Computed values

Ag on Sn's site in rutile SnO2 (space group P42/mnm) (charge -1, spin 1, about D2h symmetry, nucleus: Sn with 6 O at 2.02 to 2.08 Å, 3.19 Å from the atom with the most spin, mean of 2 alike) was studied in HSE06 (remark: the isotropic part lacks core polarization), where its smallest-magnitude ¹¹⁹Sn A-tensor principal component equals 100 MHz, its ¹¹⁹Sn HFC tensor principal value (second largest in magnitude) equals 106 MHz and its largest-magnitude principal value of the ¹¹⁹Sn hyperfine tensor equals 107 MHz.